Crystal; Symmetry; System; Functional; Mean in-plane tensile surface stress [N/m]
TiMnIrGe; F-43m; (100) surface, ending in half a plane of MnIr over TiGe; r²SCAN; 3.2
La₄C₂Br₅; Immm; (001) surface, LaBr₂-terminated, with C beneath; r2SCAN+rVV10; -0.2
BaAg₂SnS₄; I222; (010) surface, terminated by 2 S, with BaAg₂Sn beneath; r²SCAN; 0.7
Ba₃Sr₄O₇; Immm; (107) surface, O-terminated, with Ba₃Sr₄O₅ beneath; r²SCAN; 1.7
TaW; Imma; (001) surface, ending in Ta over W; r²SCAN; 3.8
PdAsSe; P2₁3; (110) surface, Se-terminated, with Pd₂AsSe beneath; r²SCAN; 0.9
Cu₉O₂(PO₄)₄(OH)₂; P1̄; (010) surface, O-terminated, with CuO beneath; r²SCAN; 0.7
Ti₃Rh₅; Pbam; (201) surface, TiRh-terminated, with Rh beneath; r²SCAN; 2.8
MgCdTe₂; Pmn2₁; (100) surface, MgCdTe₂-terminated, with MgCdTe₂ beneath; r2SCAN+rVV10; 0.3
CuCdGaS₃; Cm; (010) surface, CuCdGaS₃-terminated, with CuCdGaS₃ beneath; r²SCAN; 0.3
ZrTaC₂; R3̄m; (101̄1) surface, terminated by half a plane of Zr, with C beneath; r²SCAN; 0.8
BaAgScTe3; P21/m; (100) surface, ending in Ag over Te; r2SCAN+rVV10; 0.2
Li3In2; R-3m; (0001) surface, ending in half a plane of Li over Li and In; r²SCAN; 0.4
Ta₃Ni₂Si; Fd3̄m; (100) surface, terminated by half a plane of Si, with 2 Ni beneath; r²SCAN; 3.5
Mn₃As; Cmcm; (001) surface, Mn₃As-terminated, with Mn₃As beneath; r²SCAN; 1.0
ScPd2Sn2; Pmmn; (001) surface, ending in half a plane of Sn over Pd; r²SCAN; 1.8
Ba₂Cu₃P₄; Ibam; (010) surface, terminated by half a plane of Cu, with Ba beneath; r²SCAN; 0.6
La₃ZrSb₅; P6₃/mcm; (0001) surface, terminated by half a plane of ZrSb₂, with La₃Sb₃ beneath; r2SCAN+rVV10; 0.0
EuCl₂ (europium(II) chloride); Pnma; (100) surface, Cl-terminated, with Cl and 2 Eu beneath; r2SCAN+rVV10; 1.2
ErPdSn; P6̄2m; (101̄0) surface, terminated by half a plane of ErPdSn, with Sn beneath; r²SCAN; 1.4
Li₆Nb₂O₇; P1̄; (12̄0) surface, Li-terminated, with Li₄Nb₂O₇ beneath; r²SCAN; 1.3
L10 MnPd; P4/mmm; (100) surface, terminated by half a plane of Mn, with Pd beneath; r²SCAN; 1.6
tetragonal yttrium disilicide; -; (103) surface, Si-terminated, with YSi beneath; r²SCAN; 1.2
α-gadolinium; -; (0001) surface, Gd-terminated, with Gd beneath; r²SCAN; 0.2
Y5Ta2O12; C2/m; (11-2) surface, ending in O over TaO4, O and 2 Y; r²SCAN; 1.6
Zr₃Al₃C₅; P6₃/mmc; (101̄0) surface, terminated by 2 C (out of Zr₂Al₂C₃), with Zr₂Al₂C (out of Zr₂Al₂C₃) and Zr₂Al₂C₄ beneath; r²SCAN; 0.2
CeRhSi₃; I4mm; (100) surface, CeRhSi₃-terminated, with CeRhSi₃ beneath; r²SCAN; 1.9
ε-Ag3Sn; Pmmn; (010) surface, ending in half a plane of AgSn over 2 Ag; r²SCAN; 0.8
CrB-type SrSi; Cmcm; (001) surface, ending in SrSi over SrSi; r²SCAN; 1.3
SrFe₂OS₂; Pmmn; (031) surface, terminated by half a plane of O, with 2 S beneath; r²SCAN; 0.2
Sc2Zn3; Cmcm; (010) surface, ending in Sc over Zn; r²SCAN; 1.0
AsOF; Cc; (010) surface, AsF-terminated, with O beneath; r2SCAN+rVV10; 0.0